First-principles data

We ran rMS-RPBEl on L12 AuCu3 and found that its average DOS within approximately ±0.4 eV of the Fermi level is 0.296 states/eV per atom.
We ran PET-OMat-S (machine-learned potential) on a neutral vacant Zn site (next to 4 Rh, 3 Si and 4 Zn) in MgRh2Zn3Si2 (P3m1) (32-atom host supercell, chemical potentials taken from the elemental phases) and found that its formation energy E_f is 1.19 eV.
When an Au dopant on a Pt site (site 3 of 5) in Pt7Cu5 (C2) (substituted fraction x = 1/21) is calculated with r²SCAN+rVV10 (remark: doubtful: it includes the strain energy of another functional's geometry), the energy of substitution is 0.28 eV.
We ran N12 on the (11-20) ScInTe2 surface (R-3m) (10.4 Å slab) (remark: doubtful) and found that its vacuum work function is 3.59 eV.
When the (010) K2Ni3S4 surface (Fddd) (9.9 Å slab) is calculated with GGA-PBEsol, the theoretical bandgap energy is 0.00 eV.
When a neutral Si vacancy (site 1 of 2) in Sn2Si3C2Ge3 (C2) (30-atom cell, from the pure elements) is calculated with HSE06 hybrid DFT (remark: doubtful: it includes the strain energy of another functional's geometry), the formation energy E_f is 2.06 eV.
When HfTi7N4 (Imm2) is calculated with MACE-MPA-0 (machine-learned potential) (remark: without LO-TO splitting), the top zone-centre optical mode is 572 cm^-1.
In the lab, undoped Sc2Se3 (Fddd) shows a band gap of 2.13 eV. We ran HSE06+D3(BJ) on a Br dopant on a Se site (6-fold site) in Sc2Se3 (R-3m) (substituted fraction x = 1/21) and found that its theoretical max. energy gap near EF is 2.074 eV and its theoretical electronic gap between occupied and empty levels is 0.000 eV.
When the (001) BaPtGa surface (P213) (6.8 Å slab) is calculated with r²SCAN+rVV10+SOC, the average DOS within approximately ±0.2 eV of the Fermi level is 0.396 states/eV per atom.
We ran DFT-LDA on Sn4S3Se3Te2 (Pm) (remark: doubtful: it includes the strain energy of another functional's geometry) and found that its enthalpy of formation is -0.29 eV atom⁻¹.
We ran GGA-PBEsol on the (110) ScZrZn2 surface (P4/mmm) (9.2 Å slab) and found that its vacuum work function is 3.89 eV.
We ran GGA-PBEsol on HfMoN2 (P-6m2) and found that its enthalpy of formation is -1.02 eV atom⁻¹.